Computed values

1. tetragonal HfZr2Hg3 in I4/mmm: DFT-PBEsol (remark: doubtful: the average over energy may be far from the value at the Fermi level itself, and can even change the other way) DOS within ~0.4 eV of EF 0.769 states/eV per atom
2. trigonal In6NP4As in P3m1: GFN1-xTB (tight binding) compression modulus 63 GPa
3. trigonal TiZrTaSe6 in P3m1, +1.5% biaxial strain in the (0001) plane: DFT (LDA) DOS within ~0.2 eV of EF 0.446 states/eV per atom
4. half-Heusler TiNiGe, +2.4% uniaxial strain along [111]: hybrid DFT (HSE06) calculated E_gap 0.77 eV